Simulation summary

RPBE at r2SCAN's lattice run on ZrSiO4 in I41/amd, N on O's site next to P on Si's site, charge -2, Cs symmetry finished: bond length P-N (at the defect) = 1.576 Å